First-principles data

At the HSE06 on r2SCAN+rVV10 geometries level, a free-standing (100) film of 6 cation layers cut from monoclinic (P21/c) ZrO2 (with 1 H2O taken up on each face per 28 Å² cell) (remark: not checked against measurements; sensitive to the arrangement of H) shows a size of the vacuum-level shift from one face to the other of 0.00 eV and an ionisation energy change ΔIE from the bare film (bulk band-edge reference, two-face average) of -0.83 eV.

At the HSE06 on r2SCAN+rVV10 geometries level, a free-standing (100) film of 6 cation layers cut from non-polar orthorhombic (Pbcn) Hf0.5Zr0.5O2 (indexed on a 4.9 × 5.7 × 5.2 Å cell, Hf and Zr in alternate planes, with 2 H2O taken up on each face per 30 Å² cell) (remark: not checked against measurements; sensitive to the arrangement of H) shows a size of the vacuum-level shift from one face to the other of 0.00 eV and an ionisation energy change ΔIE from the bare film (bulk band-edge reference, two-face average) of -0.39 eV.

According to PBEsol on r2SCAN+rVV10 geometries, a free-standing HfO$_{2}$ slab (parent phase: antipolar orthorhombic Pbca, orientation: (100), cation layers: 6) (planes indexed using lattice constants 10.0, 5.2, 5.0 Å, surface oxygen replaced by NH, 1 on each face of the 26 Å² cell) (remark: not checked against measurements; sensitive to the arrangement of H) has a size of the vacuum-level shift from one face to the other of 0.01 eV.

At the r2SCAN+rVV10 level, a free-standing rutile (P42/mnm) TiO$_{2}$(001) slab with 10 cation layers (2×2 slab, coverage of 4 HCl per 84 Å² on each face) (remark: not checked against measurements; sensitive to the arrangement of H) shows a size of the vacuum-level shift from one face to the other of 0.02 eV and an ionisation energy change ΔIE from the bare film (bulk band-edge reference, two-face average) of 2.05 eV.

At the HSE06 on r2SCAN+rVV10 geometries level, the 6-cation-layer CeO$_{2}$(100) slab (fluorite, Fm-3m) in vacuum (H$_{2}$O coverage of 3 per 29 Å² on each side) (remark: not checked against measurements; some molecules are loosely bound and turn easily; sensitive to the arrangement of H) shows a size of the vacuum-level shift from one face to the other of 0.29 eV and an ionisation energy change ΔIE from the bare film (bulk band-edge reference, two-face average) of -0.69 eV.

According to r2SCAN on r2SCAN+rVV10 geometries, an unsupported (11-20) nanosheet of 10 cation layers taken from the wurtzite polymorph of ZnO (P6_3mc) (HCl coverage of 1 per 29 Å² on each side) (remark: not checked against measurements; sensitive to the arrangement of H) has a size of the vacuum-level shift from one face to the other of 0.00 eV.

According to PBEsol on r2SCAN+rVV10 geometries, an unsupported (11-20) nanosheet of 10 cation layers taken from the wurtzite polymorph of AlN (P6_3mc) (H$_{2}$O coverage of 1 per 27 Å² on each side) (remark: not checked against measurements; sensitive to the arrangement of H) has a size of the vacuum-level shift from one face to the other of 0.00 eV.

According to LDA on r2SCAN+rVV10 geometries, a free-standing rock-salt (Fm-3m) MgO(100) slab with 8 cation layers (2×2 slab, coverage of 2 HCl per 35 Å² on each face) (remark: not checked against measurements; sensitive to the arrangement of H) has a size of the vacuum-level shift from one face to the other of 1.50 eV.